Calculated properties

formula; symmetry; theory; remark; E_form [eV per atom]
Sb2Se2Te; R3m; PBE+D3(BJ); -; -0.2
monoclinic NbMo5; P2/m; PET-MAD-S 1.6 (machine-learned potential); -; 0.0
MoP2; C2/m; LAK; doubtful: it includes the strain energy of another functional's geometry; -0.4
monoclinic Ta6C5Si; C2/m; PBE; -; -0.3